With r2SCAN, we obtain for CaPt2Zn5 (space group Immm) a spectral extent of optical hyperbolicity of 0.00 eV and a mean imaginary dielectric constant ε₂ due to interband transitions at wavelengths of 800 to 2500 nm of 44. With r2SCAN, we obtain for Zr2Zn (space group Cmcm) a spectral extent of optical hyperbolicity of 0.00 eV and a mean imaginary dielectric constant ε₂ due to interband transitions at wavelengths of 800 to 2500 nm of 49.